Computed values

We ran r2SCAN+rVV10 on CaP$_2$Sn$_2$ (P6$_3$/mmc) and found that its ionisation energy of the monolayer is 4.92 eV, its electron affinity (EA) of a single layer is 3.50 eV, its vertical distance between the top and bottom atoms of a layer is 6.48 angstrom, its layer strain upon isolation from the bulk is 0.0 %, its bulk interlayer spacing is 10.78 angstrom and its shortest interatomic distance between layers is 4.30 angstrom.